DFT (PBEsol) predicts that Ti72Al18C10 in the amorphous state (from a melt-quench simulation) (remark: a learned potential made the glass) has a shortest distance from C to the nearest C of 2.70 Å, a shortest distance from C to the nearest Al of 2.03 Å, a shortest distance from C to the nearest Ti of 1.97 Å, a shortest distance from Al to the nearest Al of 2.49 Å, a shortest distance from Al to the nearest Ti of 2.53 Å and a shortest distance from Ti to the nearest Ti of 2.34 Å.